Calculated properties

GaSc6InN8 (space group C2/m) by WC -> theoretical minimum vertical band gap 0.586 eV